First-principles data

According to r2SCAN+rVV10, a w-AlN(0001) capacitor (Ir(110) electrodes, shorted, V = 0) (tFE = 8 cation layers, Ir (FCC) strained to match the FE, single domain, abrupt metal/FE interfaces) (remark: not checked against measurements) has a film-center-to-bulk ratio of out-of-plane polarization of 99 %.

According to r2SCAN+rVV10, a short-circuited capacitor of tetragonal P4mm BaTiO₃(001) with Co-terminated CoAl(001) electrodes (film: 17 cation layers, termination: TiO₂, electrodes: CoAl (CsCl prototype) strained to the film, model: abrupt single-domain) (remark: not checked against measurements; carriers spilled into the film in r2SCAN+rVV10, so barriers and fields reflect a pinned band edge, not the interface) has a film-center-to-bulk ratio of out-of-plane polarization of 83 %.

According to r2SCAN+rVV10, a wurtzite AlN(0001) film sandwiched between Ti-terminated TiN(111) electrodes under short-circuit conditions (16-cation-layer monodomain film, abrupt interfaces, NaCl-type TiN strained to match) (remark: not checked against measurements) has a film-center-to-bulk ratio of out-of-plane polarization of 100 %.

According to r2SCAN+rVV10, a wurtzite AlN(0001) film sandwiched between O-terminated IrO₂(101) electrodes under short-circuit conditions (tFE = 8 cation layers, rutile IrO₂ strained to the FE lattice, monodomain) (remark: not checked against measurements; an electrode reconstructed; an interface reacted) has a film-center-to-bulk ratio of out-of-plane polarization of 99 %.